DFT (r2SCAN) gives the H–Ga complex (H_i–Ga_Si) in 4H-SiC (lowest-energy configuration for each charge state) (remark: the pair may not be bound; not checked against measurements) a ΔV_rel (q = -2, E_F = E_V) of 7.4 Å³, a defect relaxation volume in charge state -2 at E_F = E_CBM of 6.7 Å³, a biaxial strain coefficient of the formation energy ((001) plane, tensile strain positive) in charge state -2, Fermi energy at the valence-band maximum of -94 meV/%, a dE_f/dε for uniaxial stress ∥ [100] (ε > 0 in tension, q = -2, E_F = E_VBM, min. over orientations) of -41 meV/% and a formation energy change per unit tensile strain under [100] uniaxial stress, highest value over orientations, q = -2, E_F at the valence band maximum of -36 meV/%.